r2SCAN+rVV10 gives RuO₄/a-HfO₂ (6.7 F nm⁻²) (coverage 0.84 × 10¹⁴ cm⁻², molecular state) (remark: not checked against measurements; the gap nearly closes, so it's sensitive to the cell and method; one small patch, and a learned potential made the glass; the surface is metastable, as it has a lower form) an adsorption energy E_ads (negative = exothermic) of -1.06 eV. r2SCAN on r2SCAN+rVV10 geometries gives an O atom (bonded to C, and to Al of the surface) of intact adsorbed acetylacetone (enol) on hydroxylated (0001)-oriented α-Al₂O₃ slab with 5.1 singly coordinated and 5.1 bridging OH groups per nm² (adsorption density 0.73 nm⁻²) (remark: a bond of the surface opens) a Bader atomic charge q(O) in the electronic ground state of -1.33 e, a QTAIM charge of O in the presence of the core hole, including the hole's charge of -0.78 e and a ΔN_Bader of the adsorbate (core-hole state minus ground state, overestimates charge transfer) of 0.13. HSE06 gives Ti on Ge's site in α-quartz GeO2 [P3121] (net spin 1 μB at charge +1 and 0 μB at charge 0) (remark: the same atoms are lower as another defect) a transition level ε(+/0) measured from the VBM of 0.26 eV and a donor ionization energy (+/0) of 5.32 eV. PBE0-D3(BJ)//ωB97X-D3(BJ) gives gaseous SbCl3(SMe2) (name: trichloro(dimethyl sulfide)antimony) (remark: not checked against measurements) an ionisation energy (vertical) of 8.78 eV, an IP_ad (cation is a complex of weakly interacting fragments) of 8.24 eV, an electron affinity (vertical) of 0.30 eV, an adiabatic electron affinity Eea of 1.68 eV and a negative-ion vertical detachment energy of 3.34 eV. r2SCAN+rVV10 predicts that the band of the Mo-C stretch of CH3 bonded to Mo (one mode per cell) at the reacting site after the step O-MoCl4* + AlMe3 → O-MoMeCl3* + AlMe2Cl (earlier: MoCl5 binds at O-H and loses Cl as HCl) on α-cristobalite SiO2(101) with 4.9 single silanols per nm² (1.6 nm² cell) (remark: the product may have lower forms) has a d_avg of the bonds involved in the stretching mode of 2.094 Å, a Cartesian interatomic force constant along the bond of 10.1 eV/Å² and a fraction of the band's vibrational character from the assigned motion of 75 %. r2SCAN+rVV10 predicts that S-site Ge in galena (PbS) (remark: a lower state may be missing) has a number of unpaired electrons in the -1 charge state of 1, a number of unpaired electrons in the -2 charge state of 0.0 and a Ge local moment for q = -1 (PAW sphere) of 0.14 μ_B. DD-r2SCAN gives a pair made of Ga-site Ca and N-site P in GaN (M_tot = 1 μ_B at q = 0, M_tot = 0 μ_B at q = -1) (remark: the pair isn't bound at some charges) a configuration-coordinate difference ΔQ between the q = 0 and q = -1 equilibrium geometries of 2.20 amu^½ Å and a maximum atomic displacement between charge states 0 and -1 of 0.18 Å. r2SCAN+rVV10 predicts that polar orthorhombic (Pca21) Hf0.5Zr0.5O2 with Be on 3.12% of the cation sites and compensating vacancies on 1.56% of the O sites ((111) film at +2% biaxial strain, one quasi-random Zr16Hf15BeO63 cell, uniform polarization reversal with the polar and spacer layers swapping roles) has a mean anion displacement relative to the cations of 0.450 Å and an anion effective charge Z_eff averaged over its displacement of -2.02 e. PBEsol ΔSCF on r2SCAN+rVV10 geometries gives a C atom (in C11H10Co2O5; bonded to O and Co; C-O 1.14 Å, C-Co 1.75 Å) of the adsorbed product of the step CCTBA → CO* + C11H10Co2O5* (CCTBA dissociates at its Co-C bond) on bare Pt(111) (coverage 0.94 per nm²) (remark: its lab check passed, but had no case like this; the program warned about the relaxation's electronic state; the product may have lower forms) a C 1s BE (vs. EF, one-point calibration to experiment) of 285.80 eV. HSE06 ΔSCF on r2SCAN+rVV10 geometries gives a surface Al atom (bonded to 3 N, and to Cl of the adsorbate; 1.5 Å below the adsorbate-free surface's top heavy atom) beside reacted BCl3 (split into BCl2F (with F from the slab, with no bond to the surface) and Cl (on Al)) on AlN(10-10), with one F on each top Al and one H on each top N (adsorption density 1.08 nm⁻²) (remark: its lab check passed, but had no case like this; its calibration, in a metal, may not carry over; other products may be lower) an Al 2p3/2 binding energy (referenced to the vacuum level of the adsorbate-free surface, calibrated to one measured line) of 80.34 eV. GGA-PBEsol gives random substitution of nickel by tungsten in NiSi₂ [Fm3̄m] (36% of Ni sites, equivalent to 12.1 per 100 total lattice sites) (remark: many defects may have changed form on relaxing; a cell changed shape, which a film might not allow; not fully relaxed) a g(EF), electronic density of states per atom at the Fermi level of 0.29 states/(eV atom). r2SCAN+rVV10 predicts that the polar Pca2₁ phase of Hf₀.₅Zr₀.₅O₂ with 12.5 cat.% Ga and compensating vacancies on 3.12% of O sites (Hf₁₄Zr₁₄Ga₄O₆₂ SQS (one configuration), (001) film strained biaxially by +2%, collective polarization reversal, anions crossing the cation planes, Pbcm-mediated) (remark: the polar phase is strongly distorted; includes an atom's hop to another site) has a transition-state cell volume normalized per cation site of 33.45 Å³ and a calculated electronic band gap (at the transition state) of 3.69 eV. r2SCAN + harmonic transition-state theory gives I hopping between interstitial positions in NiSi [Pnma] (I sitting on an Si site, Si displaced, lowest-diffusivity direction, parallel to [001]) (remark: not checked against measurements; the lowest interstitial has a host atom off its site, which may take a high barrier to reach; the small cell strains the interstitial, raising its energy; the small cell strains the saddle, raising its energy; one saddle of the network is mostly a move of host atoms, with an assumed prefactor; most of the impurity would be trapped at vacancies, so a measured diffusivity would be lower) a log10 of the diffusion coefficient in m²/s at 100 °C of -38.8, a log10 of the diffusion coefficient in m²/s at 400 °C of -24.4, a log10 of the diffusion coefficient in m²/s at 800 °C of -17.9, an Arrhenius activation energy Ea of diffusion at 400 °C of 2.36 eV and a log10 of the diffusion pre-exponential factor D0 (m²/s) at 400 °C of -6.7. r2SCAN on HSE06 geometries gives a pair made of Zr-site Mg and Zr-site Ta in monoclinic ZrO₂ [P2₁/c] (charge 0, spin 1/2, about C1 symmetry, nucleus: Mg with 6 O at 2.08 to 2.24 Å, part of the defect, 2.18 Å from the atom with the most spin) (remark: this charge is never the stable one) a Voronoi spin population of the atom of -0.004 electrons. TASK gives Hf-site Zn near the a-HfO₂/a-InGa₃Zn₂O₈ interface (distance to interface 2 = 2.5 Å, in a-HfO₂, O coordination number 6) (remark: one site in one model; one charge is only metastable; the glass itself may hold the carrier; includes a wider rearrangement of the stack; involves a charge at which the stack's own anions bond to each other; not converged with the cell's size; the same calculation in HSE06 missed its lab check) a +1/0 CTL referenced to the VBM of amorphous InGa₃Zn₂O₈ of -0.22 eV. r2SCAN ΔSCF on r2SCAN+rVV10 geometries gives a C atom (in C8H21N2Si; bonded to 3 H and C; one of 4 alike) of reacted SiH2(NEt2)2 (split into C8H21N2Si (on N and Si) and H (on Si)) on bare β-Si₃N₄ (0001) surface (adsorption density 0.67 nm⁻²) (remark: its lab check passed, but had no case like this; the surface is metastable, as it has a lower form; other products may be lower) a C 1s binding energy (referenced to the vacuum level of the adsorbate-free surface, calibrated to one measured line) of 290.86 eV. one-shot HSE06 on r2SCAN+rVV10 orbitals and geometries predicts that a slab model of the monoclinic ZrO₂ (1̄11) surface (P21/c, free-standing, 6 cation layers) (bare, doped with 1 La for Zr and 1 F for O per 44 Å² cell, dopants in the middle layers) (remark: not checked against measurements; the k-mesh can miss a band edge) has an ionisation potential referenced to the higher of the two faces' vacuum levels of 7.58 eV, an ionization energy (IE) on the side with the lower vacuum energy of 7.20 eV, an electron affinity (E_vac − EC), higher-E_vac face of 2.84 eV, an electron affinity Eea of the termination with the lower vacuum energy of 2.46 eV and a calculated electronic band gap (counting any surface states) of 4.74 eV. HSE06 gives an N dangling bond bonded to two Si, close to the interface of Si₄O₅N₂ on (001) Si (3.7 Å into the amorphous Si4O5N2 from interface 2, total charge +1, reaction: N-H → bare N + H on a nearby anion) (remark: one path at one site in one model; a carrier stays in the bands, so the reacting atoms have another charge; not checked against measurements) a forward energy barrier of 2.96 eV. r2SCAN+rVV10 gives polar orthorhombic Hf₀.₅Zr₀.₅O₂ (space group Pca2_1) with 12.5% of the cations replaced by Al and 6.25% by Mo (unstressed, one Hf₁₃Zr₁₃Al₄Mo₂O₆₄ special quasi-random structure, single-domain, long axis labelled 1, positive 3 along the polarization relative to the fluorite parent phase) a clamped-ion piezoelectric stress constant e33 of 0.49 C m⁻², an internal-strain term of e33 of -2.54 C m⁻² and a clamped-ion elastic stiffness C33 of 451 GPa. r²SCAN gives boron substituted on a Si site at the CSL interface between C54-type TiSi₂(001) and bcc Ta(110) (1 solute atom per 1.18 nm², 6:15 surface cell match, 10.7° rotation, Ta strained by 1.6% and 0.2%, a < b < c setting) (remark: not checked against measurements; an idealized interface, with no sites tried inside the Ta; may depend strongly on the coverage) a segregation energy at the most stable site, relative to a substitutional site in bulk TiSi₂ (negative = favorable segregation) of -1.73 eV. PBE0-D3(BJ)/SMD//B3LYP-D4 with no outer waters and a literature proton hydration energy gives the aqueous equilibrium [Ba(C3H3O4)(H2O)8]⁺ ⇌ [Ba(C3H2O4)(H2O)8] + H⁺ (ligand, in any protonation state: malonate) (remark: the same calculation in ωB97M-V/SMD missed its lab check; the method's mean absolute error on like measurements is 4.1 log units) a dissociation constant (pKa, 25 °C) of 9.3. BEEF-vdW on rescaled rev-vdW-DF2 geometries gives O absorbed interstitially just under the Si-terminated NbSi₂(101̄2) surface (10 O* per cell, areal density 9.8 nm⁻², weakest-binding one moved to its minimum-energy site 2.15–4.3 Å under the surface, other O* staying adsorbed) (remark: the same calculation in rev-vdW-DF2 missed its lab check on pure metals; the layer reconstructs the surface, and other reconstructions may be lower; reference state: metastable, as a structure with one of the layer's atoms under the surface lies lower) an energy difference ΔE with respect to O at the surface adsorption site of 2.75 eV. rev-vdW-DF2 predicts that the reaction MoO2(acac)2* + O* → MoO2(acac)* + CH3C(O)2CHC(CH3)O* on Mo(321) precovered with 7.8 O per nm² (1.67 nm² cell, acac: acetylacetonate) (remark: this method missed its lab check on clean surfaces' barriers; the clean surface was searched harder than the layer; only an estimate, as no saddle converged; it binds differently on the clean surface; the clean surface's cell may differ in width; the clean surface's value is doubtful) has a transition-state destabilisation relative to the clean surface, both energies referenced to the gas (positive = less stable) of 4.36 eV. r2SCAN on r2SCAN+rVV10 geometries predicts that reacted ClF3 (split into ClF2 (on Ti) and F (on Ti)) on NH-terminated TiN(111) (1 ML of NH on the sites of the next N layer) (adsorption density 1.08 nm⁻²) (remark: an idealized termination; other products may be lower) has an adsorbate-modified work function of 4.69 eV. rev-vdW-DF2 gives Co(tmeda)Cl2 adsorbed on Si-terminated CoSi2(111) precovered with 8.1 Cl per nm² (1.49 nm² cell, tmeda: tetramethylethylenediamine) (remark: the surface itself rearranges) an adsorbate Co–N bond length of 2.10 Å, a maximum C-N bond length within the adsorbate of 1.49 Å, a carbon–carbon bond length in the adsorbate of 1.52 Å and a maximum Co-Cl bond length within the adsorbate of 2.15 Å. a mean-field microkinetic model on rev-vdW-DF2 (worse than guessing on published processes) gives thermal ALD of TaN on N-terminated ε-TaN(10-11) from TaBr5, then NH3, then H2 (doses: 10 Pa for 2 s then 100 Pa for 10 s then 100 Pa for 10 s, with 5 s purges) (remark: this model missed its lab check; the model lacks some of a nitride's states, so a lack of growth may be false; etching; that may be false, as this functional puts deposition too far uphill; the amount may depend on the film's assumed reach) a net N gain per ALD cycle at a substrate temperature of 400 °C of -0.31 atoms/nm² and a net Ta gain per ALD cycle at a substrate temperature of 400 °C of -0.31 atoms/nm². r2SCAN+rVV10 gives one Zn atom on substrate-free monolayer 1H-MoTe₂ with one vacant Mo site (as adsorbed) a q_Bader(Zn) of 0.29 e, a Hirshfeld moment on Zn of 0.15 μ_B, a net spin moment of 4 μ_B and a minimum Zn–Te distance of 2.66 Å. HSE06 + transition-state theory with r2SCAN prefactors gives an O vacancy in amorphous In-Zn oxide (In:Zn = 1:2) (156-atom sample no. 1) (remark: a learned potential made the glass; not checked against measurements) an Arrhenius pre-exponential of the diffusivity as log10(D0 in cm²/s), q = +2, T = 100–400 °C of -1.5. PBE0-D3(BJ)/SMD//B3LYP-D4 predicts that the wet-etch step in which aqueous HF₂⁻ breaks the Ge-O bond of the GeO₂ cluster model Ge(OGeH₃)₂(OH)-OGeH₃ (3 additional explicit water molecules, 1 M etchant, associative mechanism) (remark: this method missed its lab check) has a Gibbs free energy of association of the separated reactants into the reactant complex at 25 °C of 14.4 kJ/mol, a G_rel of the 1st TS (forming Ge–F bond, 25 °C, zero at separated reactants) of 44.0 kJ/mol, a ΔG for forming the first intermediate, an adduct, from the separate reactants at 25 °C of 23.4 kJ/mol, a G(INT2, adduct) − G(separated reactants) at 25 °C of 25.1 kJ/mol and a Gibbs free energy of the product complex relative to the separated reactants at 25 °C of 7.1 kJ/mol. r²SCAN gives an O atom (bonded to 1 In and 3 Zn; 3.27 Å from the defect) at interstitial H (charge +1; as a hydroxyl; nearest metals Zn at 2.2 Å, Zn at 2.3 Å, Zn at 2.5 Å, Zn at 2.7 Å and Zn at 2.7 Å) in amorphous In-Zn-O with In:Zn = 1:3 (remark: not checked against measurements; a learned potential made the glass; without the cell's charged background, about 0.2 eV higher per unit of positive charge; with the core hole its sign may differ) an O 1s binding energy shift in the initial-state approximation, relative to the O mean in the pristine film of 0.48 eV and an initial-state oxygen 1s core-electron binding energy minus that of the same atom without the defect of 0.04 eV. RPBE//r2SCAN+rVV10 predicts that the removal of one surface atom as CH4(g) on initially bare 4H-SiC(112̄0) after adsorption of 7.5 H per nm² (1.07 nm^2 surface supercell) (remark: not checked against measurements; an upper bound) has an E_removal (easiest site found, any ligands from the surface) of 3.48 eV. G0W0@ωB97X-D3(BJ)//ωB97X-D3(BJ) predicts that gaseous PGMEA (name: 1-methoxy-2-propyl acetate) has a binding energy of occupied level 7, counted from the highest, with levels of like energy grouped of 13.4 eV, a binding energy of occupied level 8, counted from the highest, with levels of like energy grouped of 13.7 eV, a binding energy of occupied level 9, counted from the highest, with levels of like energy grouped of 14.1 eV, a binding energy of occupied level 10, counted from the highest, with levels of like energy grouped of 14.6 eV, a binding energy of occupied level 11, counted from the highest, with levels of like energy grouped of 15.0 eV and a binding energy of occupied level 12, counted from the highest, with levels of like energy grouped of 15.7 eV.